{"formula": "ordered RbK2Sb0.5P0.5", "sg": "R-3m, No. 166", "xc": "r2SCAN+rVV10", "density [g/cm³]": 2.89, "energy above competing phases [meV/atom]": 8, "cohesive energy [eV/atom]": 1.91}
{"formula": "KI3", "sg": "C2/m", "xc": "DFT (PBE)", "density [g/cm³]": 2.92, "energy above competing phases [meV/atom]": 4, "cohesive energy [eV/atom]": 1.96}
{"formula": "Cu2PO4", "sg": "I-42m, No. 121", "xc": "r2SCAN meta-GGA", "density [g/cm³]": 4.49, "energy above competing phases [meV/atom]": 31, "cohesive energy [eV/atom]": 4.74, "states at Fermi level [per eV per atom]": 0.35}
{"formula": "YRu2", "sg": "Fd-3m, No. 227", "xc": "r2SCAN meta-GGA", "density [g/cm³]": 9.12, "energy above competing phases [meV/atom]": 27, "cohesive energy [eV/atom]": 5.86, "states at Fermi level [per eV per atom]": 0.86}
{"formula": "arsenolite (As2O3)", "sg": "Fd-3m", "xc": "r2SCAN+rVV10", "density [g/cm³]": 4.03, "energy above competing phases [meV/atom]": 8, "cohesive energy [eV/atom]": 4.22, "measured": "density 3.865 g/cm³ (arsenolite, X-ray density), cohesive energy 4.1007 eV per atom (arsenolite, 0 K)"}
{"formula": "ordered NiSn0.5Ge0.5", "sg": "Pmmn, No. 59", "xc": "r2SCAN meta-GGA", "density [g/cm³]": 8.37, "cohesive energy [eV/atom]": 4.33, "states at Fermi level [per eV per atom]": 0.47}
{"formula": "P2O3", "sg": "I213, No. 199", "xc": "DFT (PBE)", "density [g/cm³]": 1.42, "cohesive energy [eV/atom]": 4.78, "measured": "P4O6 (P21/m): density 2.135 g/cm³ (294 K, dilatometry), cohesive energy 4393.7 kJ/mol, or 4.5538 eV per atom (enthalpy of atomisation at 298.15 K)"}
{"formula": "NaCuFe2S4", "sg": "Pc", "xc": "r2SCAN meta-GGA", "density [g/cm³]": 3.35, "cohesive energy [eV/atom]": 3.97}
{"formula": "MnZn2P2", "sg": "Fdd2, No. 43", "xc": "r2SCAN+rVV10", "density [g/cm³]": 4.55, "energy above competing phases [meV/atom]": 88, "cohesive energy [eV/atom]": 3.06}
{"formula": "MnGaSb2O6", "sg": "P-1", "xc": "r2SCAN+rVV10", "density [g/cm³]": 5.24, "energy above competing phases [meV/atom]": 41, "cohesive energy [eV/atom]": 4.67}
{"formula": "perovskite CuSeO3", "sg": "Pnma, No. 62", "xc": "r2SCAN+rVV10", "density [g/cm³]": 5.53, "energy above competing phases [meV/atom]": -9, "cohesive energy [eV/atom]": 3.90}
{"formula": "VOF", "sg": "P41212, No. 92", "xc": "r2SCAN+rVV10", "density [g/cm³]": 4.40, "cohesive energy [eV/atom]": 5.87, "measured": "VOF (rutile, P42/mnm): density 4.41 g/cm³ (X-ray density, X-ray cell)"}
{"formula": "SrSnS2", "sg": "Cc, No. 9", "xc": "rev-vdW-DF2", "density [g/cm³]": 4.22, "energy above competing phases [meV/atom]": 4}
{"formula": "MnNb2S4", "sg": "Pnnm, No. 58", "xc": "r2SCAN+rVV10", "density [g/cm³]": 4.99, "cohesive energy [eV/atom]": 5.51, "measured": "Mn0.5NbS2 (alloy, hexagonal): density 4.71 g/cm³"}
{"formula": "Li3Mn3GeAs2", "sg": "P-62m", "xc": "r2SCAN meta-GGA", "density [g/cm³]": 4.74, "cohesive energy [eV/atom]": 3.07, "states at Fermi level [per eV per atom]": 0.19}
{"formula": "Ga2SnTeSe2", "sg": "P3m1, No. 156", "xc": "r2SCAN+rVV10", "density [g/cm³]": 5.22, "energy above competing phases [meV/atom]": 85, "cohesive energy [eV/atom]": 3.37}